Simulation summary

| formula | system | method | remark | segregation energy from a substitutional site in bulk CuAl2 (negative if bound) [eV] |
|---|---|---|---|---|
| tin substituting for aluminum at the (211) twin boundary in θ-CuAl2 | solute on the Al site 1.7 Å away from the interface plane, boundary area of 0.74 nm² per solute atom | r²SCAN | not checked against measurements | 0.03 |